When the conversion of an adsorbed C5 ring to adsorbed CCCCC on Ru(101̄5) (ring-C5: a ring of bare carbon atoms) is calculated with rev-vdW-DF2, the C-C distance in the transition state (breaking bond) is 1.78 Å, the magnitude of the transition state's imaginary frequency (rigid slab) is 523 cm-1, the net Bader charge on the adsorbate in the transition state is -1.46 e and the zero-point correction to the forward barrier is -0.05 eV.
When the reaction cyclo[CCCH2CH2CH(O)CCHCH2]* → CCHCH2CCCH2CH2CHO* on Ir(211) is calculated with rev-vdW-DF2, the C-C distance in the transition state (breaking bond) is 2.10 Å, the magnitude of the transition state's imaginary frequency (rigid slab) is 485 cm-1, the net Bader charge on the adsorbate in the transition state is -0.87 e and the zero-point correction to the forward barrier is -0.08 eV.
When the step with initial state cyclo[CH(O)CHCHCHCH]* and final state CHCHCHCHCHO* on Cu (111) is calculated with rev-vdW-DF2, the C-C distance in the transition state (breaking bond) is 2.15 Å, the magnitude of the transition state's imaginary frequency (rigid slab) is 305 cm-1, the net Bader charge on the adsorbate in the transition state is -0.72 e and the zero-point correction to the forward barrier is -0.07 eV.